We ran DFT-LDA on the (110) Ag8In3 surface [No. 12] (slab thickness = 7.4 Å) (remark: doubtful: it includes the strain energy of another functional's geometry) and found that its surface formation energy is 1.03 J/m².

When the (0001) FeCu2Al4 surface [No. 166] (slab thickness = 6.6 Å) is calculated with MS-B86bl (remark: doubtful: it includes the strain energy of another functional's geometry), the surface formation energy is 1.46 J/m².